With DFT-PBE, we obtain for Cd2 Pb1 Te3 in Imm2 an effective mass of electrons of 0.27 mₑ.
With DFT (r2SCAN), we obtain for Ba1 O6 Sc2 Zr1 in P4/mmm an effective mass of electrons of 0.84 mₑ.
With DFT-PBEsol, we obtain for SnHfO3 in Pm-3m (at 3 GPa) an effective mass of electrons of 0.24 mₑ.
Calculations on O6 Pb2 Sb1 Sc1 in P4/mmm (under uniaxial strain of -2% in the [110] direction) with DFT-PBEsol yield an effective mass of electrons of 0.28 mₑ.
With DFT (r2SCAN), we obtain for Cd4 Mg1 O8 Zn3 in Pm an effective mass of electrons of 0.15 mₑ.
Calculations on Al2 Ga1 N1 P2 in Imm2 with DFT (LDA) yield an effective mass of electrons of 0.15 mₑ.
With rSCAN, we obtain for Al4 As1 P3 in Amm2 (under uniaxial strain of +2.4% in the [010] direction) (remark: doubtful) an effective mass of electrons of 0.33 mₑ.
With DFT-PBEsol, we obtain for Al1 Ga1 In4 N6 in P3m1 (remark: doubtful: the gap is so narrow that the bands may be inverted) an effective mass of electrons of 0.05 mₑ.
Calculations on cubic BSb with WC yield an effective mass of electrons of 0.31 mₑ.
With DFT (r2SCAN), we obtain for Ga1 In1 O6 Y2 in R3 (pressurized to 4 GPa) an effective mass of electrons of 0.37 mₑ.
Calculations on O8 Si3 Zr1 in P2/m with DFT (r2SCAN) yield an effective mass of electrons of 0.91 mₑ.
Calculations on anti-Ruddlesden-Popper Sr₄P₂O (under biaxial strain of +4.5% in the (001) plane, other dimensions fixed) with DFT-PBE (remark: doubtful) yield an effective mass of electrons of 0.33 mₑ.
Calculations on antifluorite Li₂Te in Fm3̄m (pressurized to 1 GPa) with RPBE yield an effective mass of electrons of 0.36 mₑ.
With MS2, we obtain for YScAlN3 in C2/m an effective mass of electrons of 0.32 mₑ.
With TPSS, we obtain for K4 P2 Zn1 in C222₁ (+3% (001) biaxial strain) an effective mass of electrons of 0.26 mₑ.
Calculations on Al1 Cu2 Ga1 O4 in P3̄1m with DFT-PBEsol yield an effective mass of electrons of 0.57 mₑ.
Calculations on Al3 In1 O6 in Cm with mBJ yield an effective mass of electrons of 0.42 mₑ.
Calculations on 1T-SnSe2 in P-3m1 with PBE+D3(BJ) yield an effective mass of electrons of 0.26 mₑ. As measured, it has an electron mass of 2.9 m_e (trigonal, density-of-states).
Calculations on NaLiS2 in P63/mmc (+1.6% uniaxial strain along [1-100], other dimensions held) with DFT-PBE yield an effective mass of electrons of 0.39 mₑ.
With r²SCAN+D3(BJ), we obtain for Mo1 S3 Se1 W1 in Cm (remark: doubtful) an effective mass of electrons of 0.59 mₑ.
Calculations on O4 Ti1 V1 in P2₁/m (under biaxial strain of -4.5% in the (100) plane, other dimensions fixed) with DFT-PBE yield an effective mass of electrons of 1.50 mₑ.
With DFT (r2SCAN), we obtain for Hf1 O9 Pb3 Sn2 in Cmmm (remark: doubtful) an effective mass of electrons of 0.32 mₑ.
With DFT (r2SCAN), we obtain for Cl2 Cu1 Na1 in R3̄m (constrained to the NaCuBr₂ lattice) an effective mass of electrons of 0.37 mₑ.
With revPBE, we obtain for Ga4 In1 N6 Sc1 in Cm (constrained to the InGa₄AlN₆ lattice) an effective mass of electrons of 0.20 mₑ.
With DFT-PBE, we obtain for 3C-SiC in F4̄3m (+0.5% (001) biaxial strain) an effective mass of electrons of 0.29 mₑ. When unstrained SiC (3C, F-43m) is measured, the electron mass is 0.32 m_e (conductivity).
Calculations on Ag1 Cl8 Cu1 Sc2 in P4̄ (+3% (110) biaxial strain) with DFT-PBEsol yield an effective mass of electrons of 0.94 mₑ.
With DFT-PBE, we obtain for Au1 Li7 O4 in R3̄m an effective mass of electrons of 1.60 mₑ.
Calculations on Li2 O6 Sb1 Ta1 in P4/m with DFT-PBE yield an effective mass of electrons of 0.35 mₑ.
Calculations on O6 Pb2 Ti1 Zr1 in P4/mmm (pressurized to 5 GPa) with r²SCAN+rVV10 yield an effective mass of electrons of 0.78 mₑ.
Calculations on Al1 Bi2 O6 Sc1 in P6̄m2 with DFT-PBEsol yield an effective mass of electrons of 0.29 mₑ.
Calculations on Li1 Na1 Nb2 O6 in R3 (under uniaxial strain of -1.6% in the [0001] direction) with DFT-PBEsol yield an effective mass of electrons of 1.21 mₑ.
Calculations on Al2 Ga2 O8 Sn1 in C2/m (under biaxial strain of +2% in the (001) plane, other dimensions fixed) with vdW-DF2 yield an effective mass of electrons of 0.31 mₑ.